HSE gives zircon-type EuCrO$_{4}$ (100) (7.3 Å thin film) a net magnetic moment μ of 1.17 μB/atom.

BEEF-vdW gives Fe$_{6}$Co (0001) (R$\bar{3}$m) (11.3 Å thin film) a net magnetic moment μ of 2.42 μB/atom.

EV93 gives CaVAs$_{2}$O$_{8}$ (100) (C2/m) (4.0 Å thin film) a net magnetic moment μ of 0.08 μB/atom.

PBEsol+SOC predicts that InFeIr$_{2}$O$_{7}$ (Imma) (remark: not the ground state) has a net magnetic moment μ of 0.35 μB/atom.

HSE gives Mg$_{4}$FeRh$_{5}$ (101) (P4/mmm) (12.0 Å thin film) (remark: doubtful) a net magnetic moment μ of 0.46 μB/atom.

LDA predicts that a (001) surface slab of Fe$_{3}$Co$_{4}$ (approximately 10 Å thick, {100} in cubic notation, with manganese replacing the outermost cobalt) has a net magnetic moment μ of 2.64 μB/atom.

SCAN+rVV10 predicts that FePt$_{5}$ (C2/m) has a net magnetic moment μ of 0.81 μB/atom.

GGA-PBEsol predicts that K$_{2}$MnF$_{5}$ (P4/mmm) (remark: not the ground state) has a net magnetic moment μ of 0.50 μB/atom.